First-principles data

MACE-MPA-0 (machine-learned potential) predicts that Ag3In2GaO6 (C2/m) has an energy of formation of -1.24 eV per atom.

DFT (PBEsol) gives the zirconium vanadium copper nitride ZrV2CuN (P4/mmm) an energy of formation of -0.63 eV per atom.

TM gives the Sc-Pt-Cu-Al compound Sc2PtCuAl4 (Amm2) (remark: doubtful: it includes the strain energy of another functional's geometry) an energy of formation of -0.68 eV per atom.

optB86b-vdW gives the scandium titanium oxide ScTiO (P4/nmm) an energy of formation of -2.13 eV per atom.

HSE06+D3(BJ) predicts that SnTiS3Te (P3m1) has an energy of formation of -0.85 eV per atom.

DFT-LDA gives Nb3TaC2Se4 (Cm) (remark: doubtful: it includes the strain energy of another functional's geometry) an energy of formation of -0.85 eV per atom.

DFT (PBEsol) gives Pb4Ge3Sn (Cm) an energy of formation of 0.24 eV per atom.

In the lab, Nb2N (phase not stated) shows a formation enthalpy of -59.9 kcal/mol, or -0.866 eV/atom (298 K). optB88-vdW predicts that diniobium nitride (Nb2N) (Pnnm) (remark: doubtful: it includes the strain energy of another functional's geometry) has an energy of formation of -0.98 eV per atom.

PET-MAD-S 1.6+D3(BJ) (machine-learned potential) gives the francium indium selenide FrInSe2 (R-3m) an energy of formation of -0.98 eV per atom.

PET-OMat-S+D3(BJ) (machine-learned potential) predicts that the cesium potassium lithium phosphide Cs3KLi2P2 (Pm) has an energy of formation of -0.38 eV per atom.

MACE-MPA-0 (machine-learned potential) gives the barium yttrium gold oxide Ba2YAuO6 (Fm-3m) an energy of formation of -2.18 eV per atom.

PET-OMat-S (machine-learned potential) predicts that WTa2V3C3 (P3m1) has an energy of formation of -0.46 eV per atom.

HSE06 hybrid DFT predicts that the niobium tungsten vanadium carbide NbW2VC4 (Cmm2) has an energy of formation of -0.14 eV per atom.

PET-OMAD-S (machine-learned potential) gives ZnY2GeN4 (I-4) an energy of formation of -0.87 eV per atom.

r2SCAN meta-GGA predicts that CdPt5P (P4/mmm) has an energy of formation of -0.41 eV per atom.

r2SCAN meta-GGA gives kesterite copper zinc germanium selenide an energy of formation of -0.44 eV per atom.